Simulation summary

Within HISS, the (110) face of Sn<sub>3</sub>Ag<sub>2</sub>Se<sub>8</sub> [C2/m] (13.0 Å slab) is found to have an ionization energy of 6.06 eV.